Simulation summary

LiBiTi₂O₆ (space group P4mm, tetragonal) was studied in r²SCAN+D3(BJ)-ATM, where its enthalpy of formation equals -2.67 eV/atom. TiRhZn (space group P4mm) was studied in r²SCAN, where its lattice parameter along the a axis equals 2.989 angstrom, its lattice parameter c equals 9.741 angstrom, its crystal density equals 8.250 g/cc and its mean nearest-neighbour distance equals 2.624 angstrom. SnSb2Te4 (space group R-3m) (+1.2% biaxial strain in the (0001) plane) was studied in BEEF-vdW, where its strain energy Es equals 1.862 meV atom⁻¹ and its average of the two in-plane principal stresses (tension taken as positive) equals 0.704 GPa. Within r²SCAN, WNb5 (space group C2/m) (on the lattice of WMo5) is found to have a mean nearest-neighbour distance of 2.718 angstrom and a mean distance between the niobium site and the 8 closest atoms of 2.733 angstrom. CdSiN₂ (space group I4̄2d, tetragonal) (biaxial ε∥ = -2.4%, (001) plane) was studied in DFT-LDA (remark: without LO-TO splitting), where its highest Γ-point phonon frequency equals 926 1/cm. Within r²SCAN+D3(BJ)-ATM, fergusonite LuNbO4 (space group C2/c) (+1.6% uniaxial strain along [100]) is found to have a mean high-frequency relative permittivity of 4.600 and a polarization-averaged long-wavelength refractive index of 2.145. NbWTiC₃ (space group Amm2, orthorhombic) was studied in r²SCAN, where its average volume per atom equals 10.9 Å³ per atom. Within HSE, AgInSn (space group Pmc2₁, orthorhombic) is found to have a calculated band gap of 0.00 eV. Within GGA-PBEsol, BeZn₂Te₃ (space group Cmc2₁, orthorhombic) (remark: without LO-TO splitting) is found to have a highest Γ-point phonon frequency of 459 1/cm. Nb₂MoCu (space group P4/mmm, tetragonal) was studied in r²SCAN-L, where its average volume per atom equals 16.0 Å³ per atom. Sc₂AlN₃ (space group P3̄m1, trigonal) (biaxial ε∥ = -1%, (0001) plane) was studied in r²SCAN, where its lattice parameter along the a axis equals 3.060 angstrom, its lattice parameter c equals 7.560 angstrom, its crystal density equals 4.303 g/cc, its mean nearest-neighbour distance equals 2.152 angstrom, its shortest N–neighbor distance in the first coordination shell equals 2.095 angstrom and its longest center-to-vertex distance in the N coordination polyhedron equals 2.210 angstrom. Within PBEsol+SOC, Y₂In (space group P6₃/mmc, hexagonal) is found to have a calculated band gap of 0.00 eV. half-Heusler ScPtSb (space group F-43m) was studied in r²SCAN50, where its calculated band gap equals 2.68 eV. BaSrCrTaO₆ (space group F4̄3m, cubic) was studied in WC (remark: not the ground state; doubtful: it includes the strain energy of another functional's geometry), where its enthalpy of formation equals -2.86 eV/atom. NaLuPo₂ (space group R3̄m, rhombohedral) (under uniaxial strain of +2.4% in the [112̄0] direction, other dimensions fixed) was studied in r²SCAN, where its strain energy Es equals 3.689 meV atom⁻¹ and its uniaxial stress (tension positive) equals 1.455 GPa. Within HSE06+D3(BJ), Sb₂OSe₂ (space group C2/m, monoclinic) is found to have an enthalpy of formation of -0.61 eV/atom. CsCd₂BO₃BrCl (space group R3, rhombohedral) was studied in Hartree-Fock, where its B0 equals 26 GPa. Within GGA-PBEsol, Rb₂PdTe₂ (space group Immm, orthorhombic) (remark: doubtful) is found to have a total (electronic + ionic) dielectric constant of 11.1. Within SevenNet-0 (machine-learned potential), VN (space group P6̄2m, hexagonal) is found to have an enthalpy of formation of -0.85 eV/atom. In experiments on VN (Fm-3m), the formation enthalpy is -52 kcal/mol (298 K). InAl3P3Sb (space group P3m1) was studied in HSE, where its average volume per atom equals 23.8 Å³ per atom. Within r²SCAN+rVV10, rhombohedral graphite (C) (space group R-3m) (at 1.5 GPa) is found to have a lattice parameter along the a axis of 2.454 angstrom, a lattice parameter c of 9.667 angstrom, a crystal density of 2.373 g/cc, a mean nearest-neighbour distance of 1.417 angstrom, a shortest C–neighbor distance in the first coordination shell of 1.417 angstrom and a longest center-to-vertex distance in the C coordination polyhedron of 1.417 angstrom. As measured, C (phase not stated) at ambient pressure has a density of 3.5 g/cm³ (293 K, higher of two allotrope values). As measured, C (rhombohedral graphite, R-3m) at ambient pressure has a = 2.456, c = 10.044 Å. CeCuSeTe (space group R3̄m, rhombohedral) was studied in GGA-PBEsol, where its average volume per atom equals 24.8 Å³ per atom. Within GGA-PBEsol, In₂GaAlAs₃P (space group Cm, monoclinic) (biaxial ε∥ = -1%, (001) plane) is found to have a strain energy Es of 1.762 meV atom⁻¹ and an average of the two in-plane principal stresses (tension taken as positive) of -1.156 GPa. ordered Ga₀.₅Al₀.₅O (space group R3̄m, rhombohedral) was studied in r²SCAN+D4, where its near-Fermi-level density of states (DOS, window half-width ≈ 0.2 eV) equals 0.008 states/eV per atom. SrPb₂S₃ (space group P3̄m1, trigonal) was studied in r²SCAN (remark: without LO-TO splitting), where its highest Γ-point phonon frequency equals 248 1/cm. Within AM05, Hf₂RhCu₃ (space group P4mm, tetragonal) is found to have a near-Fermi-level density of states (DOS, window half-width ≈ 0.2 eV) of 0.500 states/eV per atom. Within r²SCAN, LaRuIrB2 (space group I-4m2) is found to have a calculated band gap of 0.00 eV. Within r²SCAN, Ba₄C₃F (space group Pm3̄m, cubic) (at the lattice parameters of Ba₄O₃F) is found to have a near-Fermi-level density of states (DOS, window half-width ≈ 0.2 eV) of 1.111 states/eV per atom. PtSnSeS2 (space group C2/m) (-1.5% biaxial strain in the (010) plane) was studied in r²SCAN+rVV10, where its lowest zone-centre optic mode frequency (negative when imaginary) equals 30.72 1/cm. In₃GaAlN₅ (space group R3m, rhombohedral) (biaxial ε∥ = +1.5%, (101̄0) plane) was studied in r²SCAN, where its average volume per atom equals 13.9 Å³ per atom. CoB (space group Pnma, orthorhombic) (shear strain of +3% between the [001] and [010] directions) was studied in MACE-MPA-0 (machine-learned potential), where its strain energy Es equals 4.019 meV atom⁻¹ and its shearing stress (τ) equals 5.526 GPa. Within SG4, CaAl₂S₄ (space group I422, tetragonal) is found to have a C33 of 148.2 GPa, a C44 of 26.96 GPa, a Poisson's ratio (Voigt–Reuss–Hill average) of 0.247, a longitudinal sound speed in the polycrystalline material of 5.615 km/s, a shear sound speed (polycrystalline) of 3.254 km/s and an elastic Debye temperature θD of 389.6 K.